Calculated properties

- CaNi₅As₂ (space group Immm): r2SCAN states at the Fermi level 0.65 per eV per atom
- Ca₃Zn₃Al₂ (space group Pnma): r2SCAN states at the Fermi level 0.57 per eV per atom
- CdSnSbAs (space group Cc): r²SCAN+rVV10 states at the Fermi level 0.003 per eV per atom
- AgCu₂SnTe₄ (space group I-42m): r²SCAN+rVV10 states at the Fermi level 0.45 per eV per atom
- MgMnRuGa (space group F-43m): r2SCAN states at the Fermi level 0.28 per eV per atom
- La₂Ga₃ (space group Cmce): r2SCAN states at the Fermi level 0.57 per eV per atom
- Sr₂CaLaSe₄ (space group P2/m): r²SCAN+rVV10 states at the Fermi level 0.26 per eV per atom
- CoCrTe₂ (space group P2₁/c): r²SCAN+rVV10 states at the Fermi level 0.14 per eV per atom
- UNi₂In (space group Fm-3m): r2SCAN states at the Fermi level 1.21 per eV per atom
- La₅Sn₂P₂ (space group Cmce): r²SCAN+rVV10 states at the Fermi level 0.74 per eV per atom
- CaZn₂ (space group P6₃/mmc): r2SCAN states at the Fermi level 0.43 per eV per atom
- Sc₄AlSnN (space group Cmcm): r2SCAN states at the Fermi level 0.083 per eV per atom